{"compound": "3R-AlAgO2", "method": "HSE06+BSE", "refractive index at 589 nm including excitonic effects": 2.476}
{"compound": "hexagonal TlYSe2", "space_group": "P63/mmc", "system": "biaxially strained by -2% in the (0001) plane", "method": "HSE06+BSE", "refractive index at 589 nm including excitonic effects": 3.301}
{"compound": "orthorhombic LuYO3", "space_group": "Pnma", "method": "HSE06+BSE", "refractive index at 589 nm including excitonic effects": 2.082}
{"compound": "tetragonal MgCaS2", "space_group": "P4/mmm", "method": "HSE06+BSE", "refractive index at 589 nm including excitonic effects": 2.548}
{"compound": "cubic Sc4ZnCdO8", "space_group": "F-43m", "method": "HSE06+BSE", "refractive index at 589 nm including excitonic effects": 2.118}
{"compound": "tetragonal Ta2BaO6", "space_group": "P4/mmm", "method": "HSE06+BSE", "refractive index at 589 nm including excitonic effects": 2.360}
{"compound": "cubic CaO", "space_group": "F-43m", "method": "HSE06+BSE", "refractive index at 589 nm including excitonic effects": 1.984, "lab value": "CaO (cubic, Fm-3m): refractive index 1.838 (at 589 nm, 298 K)"}
{"compound": "InAl2N3", "space_group": "Cmc21", "method": "G0W0+BSE", "refractive index at 589 nm including excitonic effects": 2.353}
{"compound": "hexagonal CsBr", "space_group": "P63/mmc", "system": "relaxed from P63/mmc", "method": "G0W0+BSE", "refractive index at 589 nm including excitonic effects": 1.677, "lab value": "CsBr (Pm-3m): refractive index 1.67 (infrared optical material)"}
{"compound": "rhombohedral MgGeO3", "space_group": "R32", "system": "in the MgSiO3 lattice", "method": "G0W0+BSE", "refractive index at 589 nm including excitonic effects": 1.787, "lab value": "unstrained MgGeO3 (phase not stated): refractive index 1.755 (at 589 nm, middle principal value)"}
{"compound": "tetragonal TlF", "space_group": "P4/nmm", "system": "at 1.5 GPa", "method": "HSE06+BSE", "refractive index at 589 nm including excitonic effects": 2.684, "lab value": "TlF (Pbcm) at ambient pressure: refractive index 2.055 (at 589 nm)"}
{"compound": "hexagonal Sc2O2S", "space_group": "P63/mmc", "method": "HSE06+BSE", "refractive index at 589 nm including excitonic effects": 2.508}